DFT results

Formula & Space group & observed & Functional & Remark & Bulk modulus B$_{0}$ [GPa] \\
\hline
tetragonal CdHgZn$_{6}$Se$_{8}$ & P-42m & - & MACE-MPA-0 (machine-learned potential) & - & 51 \\
orthorhombic MnPt$_{5}$Ni$_{6}$ & Cmmm & - & r2SCAN & doubtful & 216 \\
monoclinic CoCu$_{2}$Al$_{4}$ & C2/m & - & MACE-MPA-0 (machine-learned potential) & - & 116 \\
Y2Pt6Si & R-3m & - & PBEsol & - & 191 \\
hexagonal CaPt$_{3}$Al$_{2}$ & P6/mmm & - & vdW-DF2 & - & 109 \\
hexagonal Ba$_{2}$Ga$_{3}$Si & P-6m2 & - & PBEsol & - & 46 \\
monoclinic PtPd$_{8}$As$_{2}$ & C2/m & - & PBEsol & - & 183 \\
orthorhombic Ag$_{2}$In$_{4}$AsPTe$_{4}$ & C222 & - & r2SCAN & - & 48 \\
tetragonal Sc$_{2}$RuZn$_{2}$ & I4/mmm & - & PET-MAD-S 1.6 (machine-learned potential) & doubtful: it relaxed to a cell whose proportions differ from the given one's by over 8% & 96 \\
cubic Ca1 O8 Sr1 Y4 & #216 & - & MACE-MPA-0 (machine-learned potential) & - & 107 \\
La2Ni4P3 & I-4m2 & - & PBEsol & - & 143 \\
trigonal MgZn$_{2}$F$_{6}$ & P-31m & - & SevenNet-0 (machine-learned potential) & - & 92 \\
trigonal SrLaCu$_{2}$As$_{2}$ & P-3m1 & - & PBEsol & - & 78 \\
monoclinic RuCu$_{5}$ & C2/m & - & PBEsol & - & 192 \\
tetragonal Sc$_{2}$VAsO$_{8}$ & I-4m2 & - & r2SCAN & - & 163 \\
cubic FrSnBr$_{3}$ & Pm-3m & - & PBEsol & - & 23 \\
orthorhombic MnFe$_{4}$Ni$_{2}$Ga & Amm2 & - & PBEsol & doubtful & 187 \\
TaW5Au2 & P-4m2 & - & EAM (force field) & - & 301 \\
ScAlN2 & P-4m2 & - & LDA & - & 175 \\
CoPd2PtSe6 & R-3 & - & r2SCAN & - & 73 \\
Sc5Sb4S & Immm & - & MACE-MPA-0 (machine-learned potential) & - & 66 \\
orthorhombic Ca$_{3}$Au$_{6}$Si$_{5}$Ge & Fmm2 & - & PET-OMat-S (machine-learned potential) & - & 86 \\
Ge3As2P & C2/m & - & rVV10 & - & 37 \\
monoclinic Zr$_{3}$NbFe$_{4}$P$_{4}$ & Pm & - & r2SCAN & - & 222 \\
rhombohedral Ca$_{4}$Ag$_{2}$AuBi & R-3m & - & PET-OMat-S (machine-learned potential) & - & 37 \\
trigonal Mg$_{4}$Pd$_{2}$Ag$_{3}$ & P-3m1 & - & MACE-MPA-0 (machine-learned potential) & - & 70 \\
orthorhombic La$_{2}$Rh$_{2}$Au & Cmmm & - & PBEsol & - & 91 \\
Cu2CdGeSe2Te2 & Fmm2 & - & PET-MAD-S 1.6 (machine-learned potential) & - & 54 \\
Co10CuNi & Cm & - & MACE-MPA-0 (machine-learned potential) & - & 193 \\
tetragonal Fe$_{3}$Pt$_{2}$Pd & P4/mmm & - & PBEsol & - & 220 \\
monoclinic La$_{5}$Y$_{3}$Bi$_{4}$As$_{2}$Te$_{2}$ & Cm & - & MACE-MPA-0 (machine-learned potential) & - & 52 \\
monoclinic AgInSe$_{2}$ & P2$_{1}$ & AgInSe2 (chalcopyrite, I-42d): bulk modulus = 42 GPa & MACE-MPA-0 (machine-learned potential) & - & 36 \\